- Ba₅Bi₂O₂ (P4/mmm, No. 123): MS1 volume per atom 35 Å3/atom